First-principles data

rock-salt LaAs (110) surface, 10.9 Å slab by r2SCAN+D3(BJ) -> work function 3.4 eV
FeB4 [Pnnm], (001) surface, 6.0 Å film by DFT-LDA (remark: doubtful) -> work function 5.7 eV
B1 Cr1, slab cut parallel to the (001) plane, t ≈ 7 Å, outermost Cr atoms replaced with V by GGA-PBE -> work function 4.2 eV
Nb1 P2 Ta1 (010) surface [#44], 10.0 Å slab by HSE (remark: doubtful: the step to a band edge, which was taken from another method's bands, may not hold here) -> work function 4.9 eV